Calculated properties

formula  symmetry  functional  remark  energy of mixing from ScSnSbTe4 and ScGeSbTe4 in the R3m structure [meV/atom]
monoclinic ordered ScSn0.5Ge0.5SbTe4  Pm  sX-LDA  doubtful: it includes the strain energy of another functional's geometry  3.274